First-principles data

PET-OMat-S (machine-learned potential) run on c-boron monoarsenide, B(As)^{0}, 32-atom cell, As-rich finished: defect formation energy = 2.1 eV
PET-OMat-S (machine-learned potential) run on tetragonal In2AlAs3 (I-4m2), V(As)^{0} (next to 2 Al and 2 In), 30-atom cell, from the pure elements finished: defect formation energy = 2.6 eV
SevenNet-0 (machine-learned potential) run on tetragonal germanium (Ge) (I41/amd), F(i)^{0}, under +1% of biaxial strain in the (001) plane, 32-atom cell, from the pure elements finished: defect formation energy = -1.7 eV
PET-OMAD-S (machine-learned potential) run on tetragonal Ag6ZnIn (P4/mmm), Zn(In)^{0}, 32-atom cell, from the pure elements finished: defect formation energy = 0.1 eV
DFT-PBE run on cubic KPb2 (Fd-3m), Pb(i)^{0}, 24-atom cell, K-rich finished: defect formation energy = 1.7 eV
DFT-PBE run on hP12-WB2 (P63/mmc), neutral B vacancy (site 1 of 3), 48-atom cell, B-rich finished: defect formation energy = 2.5 eV
BLYP run on O3-NaScO2, V(Na)^{0}, 28-atom cell, from the pure elements (remark: doubtful: it includes the strain energy of another functional's geometry) finished: defect formation energy = 3.9 eV
DFT-r2SCAN run on tetragonal CoZnO2 (P-4m2), O(i)^{0}, 32-atom cell, from the pure elements (remark: doubtful: it includes the strain energy of another functional's geometry) finished: defect formation energy = 0.4 eV
MACE-MPA-0 (machine-learned potential) run on orthorhombic ZrTiNbN3 (Imm2), Zr(Ti)^{0}, 30-atom cell, from the pure elements finished: defect formation energy = 0.0 eV
DFT-r2SCAN run on tetragonal ordered AlP0.2As0.8 (I-4), As(Al)^{0} (next to 3 As and 1 P), 30-atom cell, from the pure elements (remark: doubtful: it includes the strain energy of another functional's geometry) finished: defect formation energy = 2.8 eV
DFT-PBEsol run on W3Ge2Si4 (Fmm2), neutral Si vacancy (next to 2 Ge, 3 Si and 5 W), 27-atom cell, from the pure elements finished: defect formation energy = 2.5 eV
PET-OMat-S (machine-learned potential) run on monoclinic Sn3Ge2SiN8 (Pm), Sn(Ge)^{0} (site 2 of 2), 28-atom cell, from the pure elements finished: defect formation energy = 1.2 eV
PET-OMat-S+D3(BJ) (machine-learned potential) run on In4GaP5 (Cm), neutral P vacancy (site 1 of 5), 30-atom cell, from the pure elements finished: defect formation energy = 2.0 eV
PBEsol+D3 run on rhombohedral MgBeZn2S4 (R3m), V(Mg)^{0}, 32-atom cell, from the pure elements (remark: doubtful: it includes the strain energy of another functional's geometry) finished: defect formation energy = 5.4 eV
DFT-PBE run on IrNiSi2 (Pmn21), neutral Si vacancy (site 2 of 2), 32-atom cell, from the pure elements finished: defect formation energy = 2.9 eV
SevenNet-0 (machine-learned potential) run on L12 Pt3Fe, V(Pt)^{0}, 32-atom cell, Fe-rich finished: defect formation energy = 1.0 eV